At the PET-MAD-S 1.6 (machine-learned potential) level, Cd₃HgS₂Te₂ (P3m1) shows an elastic stiffness coefficient c44 of 7.60 GPa, a maximum zone-centre phonon frequency ω_max of the modelled cell of 266.6 1/cm, a Hill-averaged Poisson ratio of 0.388, a longitudinal sound velocity vl (polycrystalline) of 3.217 km/s, a shear sound speed (polycrystalline) of 1.377 km/s and a ΘD (elastic) of 148.9 K.
At the DFT-LDA level, HfSeTe (C2/m) shows a DOS within ~0.4 eV of EF of 0.205 states/eV per atom.
According to r2SCAN meta-GGA, a 2D sheet of SnBiSbTe₄ (two layers, turned 180°, Te over a deeper Te) (remark: doubtful) has a valence band maximum below the vacuum level of 4.90 eV.
At the DFT-LDA level, Zn₆SSe₅ (Cm) (remark: doubtful: it includes the strain energy of another functional's geometry) shows a formation enthalpy of -0.60 eV per atom.
According to HSE06@PBE, MgZnSi₂S₆ (P1) (2 + 2 superlattice) has a calculated energy band gap of 3.62 eV.
According to PBE+D3(BJ), a 2D sheet of ordered In₀.₅Ga₀.₅S has a formation enthalpy of -0.59 eV per atom.
According to PET-OMat-S (machine-learned potential), AlGaAsSb (Pm) (1 + 1 superlattice) has a formation enthalpy of -0.24 eV per atom.
At the PET-OMat-S (machine-learned potential) level, FeNiB₂ (Amm2) shows an average volume per atom of 8.0 Å3/atom.
According to SCAN, TaMoSe2S2 (P-6m2) (2 + 2 superlattice) (remark: doubtful: it includes the strain energy of another functional's geometry) has a formation enthalpy of -0.86 eV per atom.
According to PET-OMat-S (machine-learned potential), CoNiAgCuSn₄ (P2/m) (1 + 1 superlattice) has an average volume per atom of 19.3 Å3/atom.
At the PET-OMat-S (machine-learned potential) level, ZrSnSe2S2 (Cmmm) (1 + 1 superlattice) shows a formation enthalpy of -0.76 eV per atom.
At the rVV10 level, InAuB2C2 (P-3m1) shows a mass density of 7.648 g/cm^3, an avg. NN distance rNN of 2.007 angstrom, a lattice constant a of 2.794 angstrom, a lattice parameter c of 11.48 angstrom and a mean separation ⟨d⟩ between indium and its 12 closest neighbors of 2.969 angstrom.